1. MgLa₂Pd₂ in P4/mbm, neutral interstitial oxygen atom, 30-atom simulation cell, with respect to the elemental phases: r²SCAN defect formation enthalpy ΔHf -5.2 eV
2. CdAs₂ in I4₁22, manganese substitutional on cadmium, 1 in every 16 substituted: HSE (remark: doubtful: it includes the strain energy of another functional's geometry) ΔE_sub -0.2 eV
3. CrSeI in Pmmn, 2D form, 3L: HLE17 calculated bandgap energy 0.0 eV
4. CoPt3Cu2 in Pmm2, (110) surface, 6.5 Å film: HSE (remark: doubtful: it includes the strain energy of another functional's geometry) E_surf 1.5 J m-2
5. Sn₄PtS₉Se in Cm, 2D form, thickness 1 layer: r2SCAN+D3(BJ) (remark: doubtful) ionization potential 6.8 eV
6. Au₂Ag₁₂In₅, film, in (100) orientation,, around 13 Å in thickness, indices relative to the ordered structure's axes, outermost In exchanged for Sn: HSE work function φ 4.3 eV
7. Au₂Cu₃InSn₆ in P3̄m1: GGA-PBEsol electronic density of states near the Fermi level (within about 0.4 eV) 0.401 states/eV per atom
8. IrSnSe₄ in C2/m, 2D form, 4L: HSE06+D3(BJ) electronic density of states near the Fermi level (within about 0.2 eV) 0.391 states/eV per atom